[r2SCAN with HSE06's shift] amorphous Ge35Se50Te15 (remark: a learned potential made the glass): index of refraction at 1550 nm = 3.020
[r2SCAN with HSE06's shift] a-Se68Ge32 (remark: a learned potential made the glass): index of refraction at 1550 nm = 2.526
[r2SCAN with HSE06's shift] amorphous Ge30In20Sb12Te38 (remark: a learned potential made the glass): index of refraction at 1550 nm = 4.971
[r2SCAN+rVV10] amorphous C87Si13 at 3.067 g/cm³ (remark: a learned potential made the glass): modulus of elasticity = 509 GPa, ⟨CN⟩ = 3.77, average bond length d_avg = 1.638 angstrom, formation energy E_f = 0.602 eV/atom, pressure P = 4.7 GPa
[r2SCAN with HSE06's shift] a-Se62As20Ag18 (remark: a learned potential made the glass): index of refraction at 1550 nm = 3.637
[r2SCAN with HSE06's shift] a-Sb60S31Si9 (remark: a learned potential made the glass; this method failed a lab check: Tauc gap, between like materials): calculated Tauc gap = 0.426 eV
[r²SCAN] amorphous Fe86B14 alloy (remark: a learned potential made the glass): density ρ = 7.448 g/cm^3, ⟨CN⟩ = 12.4, average bond length d_avg = 2.507 angstrom, formation energy E_f = 0.0691 eV/atom
[r²SCAN] a-TiO2-La2O3-HfO2 (24.6 mol% HfO2 and 17 mol% La2O3, balance TiO2) (remark: a learned potential made the glass): static dielectric constant = 26.5
[r2SCAN+D3] amorphous As20Sb20Se60 (remark: a learned potential made the glass): energy of formation = -0.107 eV/atom
[r2SCAN with HSE06's shift] a-As0.5Te0.25Se0.25 (remark: a learned potential made the glass): index of refraction at 1550 nm = 3.486
[r2SCAN with HSE06's shift] a-SiO2-Al2O3-Y2O3 (20.5 mol% Al2O3 and 16.4 mol% Y2O3, balance SiO2) (remark: a learned potential made the glass): calculated Tauc gap = 6.40 eV, index of refraction at 633 nm = 1.649
[r2SCAN with HSE06's shift] a-Te39Se27Ge23In11 (remark: a learned potential made the glass): index of refraction at 1550 nm = 3.472
[r2SCAN+D3] amorphous As20S80 (remark: a learned potential made the glass): energy of formation = 0.0196 eV/atom
[r2SCAN with HSE06's shift] amorphous Bi2O3-doped TiO2 (17.6 mol% Bi2O3) (remark: a learned potential made the glass): calculated Tauc gap = 3.67 eV, index of refraction at 633 nm = 2.419
[r2SCAN+rVV10] a-Te64Ge18Si18 (remark: a learned potential made the glass): density ρ = 4.826 g/cm^3, modulus of elasticity = 20.0 GPa, ⟨CN⟩ = 2.73, average bond length d_avg = 2.593 angstrom, formation energy E_f = 0.0317 eV/atom
[r2SCAN with HSE06's shift] amorphous Al19Te81 oxide (remark: a learned potential made the glass): calculated Tauc gap = 3.61 eV, index of refraction at 633 nm = 2.080